[r2SCAN with HSE06 band edges] ScNiGa2 on 4H-SiC(0001) (remark: this method failed its lab check): electron barrier height = 1.04 eV, hole barrier height = 2.10 eV
[r2SCAN with HSE06's opening] amorphous SiO2/largely crystalline HfO2 with an oxide layer of 75% Sn and 25% Ca (remark: a learned potential made the glass): theoretical slab band gap = 3.555 eV
[r2SCAN with HSE06 band edges] RhPb2 on Cd2SeTe(001) (remark: this method failed its lab check): electron barrier height = 0.13 eV, hole barrier height = 0.97 eV
[HSE06+SOC] In0.0625Al0.625Ga0.3125As0.875Sb0.125/In0.1875Al0.8125As0.5625Sb0.4375 on InP(001): ΔE_c (In0.1875Al0.8125As0.5625Sb0.4375 relative to In0.0625Al0.625Ga0.3125As0.875Sb0.125) = 0.182 eV, ΔE_v (In0.0625Al0.625Ga0.3125As0.875Sb0.125 relative to In0.1875Al0.8125As0.5625Sb0.4375) = -0.118 eV, theoretical bandgap of In0.0625Al0.625Ga0.3125As0.875Sb0.125 = 1.486 eV, theoretical bandgap of In0.1875Al0.8125As0.5625Sb0.4375 = 1.549 eV
[r2SCAN+rVV10] cubic Cu3Au(110) grown on monoclinic HfS3(001) (remark: this method failed a lab check: work of separation): interface separation energy = 1.56 J/m2
[r2SCAN+rVV10 with HSE06 band edges] Fm-3m Rh(111) on P63/mmc BaAgSb(0001) (remark: this method failed a lab check: a barrier's change between two metals on one substrate): electron barrier height = 0.85 eV, hole barrier height = -0.50 eV
[r2SCAN with HSE06 band edges] Cd/Ga2AsP(110) stack (remark: this method failed a lab check: a barrier's change between two contacts on one III–V crystal; this method failed a lab check: a barrier's change between two nitrides or other such compounds on Si or Ge): electron barrier height = 1.24 eV, hole barrier height = 0.57 eV
[r2SCAN with HSE06 band edges] LaSi2/AlP(001) stack (remark: this method failed a lab check: a barrier's change between two contacts on one III–V crystal; this method failed a lab check: a barrier's change between two nitrides or other such compounds on Si or Ge): electron barrier height = 0.82 eV, hole barrier height = 1.44 eV
[r2SCAN+rVV10 with HSE06 band edges] Mo0.5W0.5Te2 on In2Se3-oct (remark: unreliable, as it has next to no gap; this method failed a lab check: barrier for holes): ΔE_v (In2Se3-oct relative to Mo0.5W0.5Te2) = -1.695 eV
[r2SCAN with HSE06 band edges] LaSi/β-Ga2O3(100) stack (remark: this method failed its lab check): electron barrier height = -0.10 eV, hole barrier height = 4.29 eV
[r2SCAN+rVV10 with HSE06 band edges] tetragonal WB(001)/monoclinic La2SiO5(010) Schottky contact (remark: this method failed a lab check: a barrier's change between two metals on one substrate): electron barrier height = 2.80 eV, hole barrier height = 3.44 eV
[r2SCAN+rVV10] rhombohedral HgIn(10-14) grown on hexagonal Ti2AlC(0001): interface separation energy = 3.06 J/m2, d_min (film–substrate) = 2.81 Å, work function difference (HgIn minus Ti2AlC) = -0.61 eV